Q: What does HSE06 on r2SCAN geometries give for an In atom (with a share of the trapped electrons; neighbours O at 2.14, 2.22, 2.24, 2.41 and 2.47 Å; nearest metal Zn at 2.61 Å; 2.01 Å from the defect) at an O vacancy holding one H (charge -1; as H on metal; the missing O was bonded to 3 In and 1 Zn; nearest metals Zn at 1.7 Å, In at 2.0 Å, In at 2.3 Å, In at 2.3 Å and Zn at 3.0 Å) in InGaZnO4 (amorphous) (remark: such values missed their lab check, which had only other elements; a learned potential made the glass; it may ionize in a larger cell; metals trap two of the electrons, and in HSE06 such forms are almost never as stable as charge +1; the sign means little, as η is near 1)?
A: The quadrupole coupling C_Q of ¹¹⁵In is 212 MHz and the field-gradient asymmetry η is 0.99.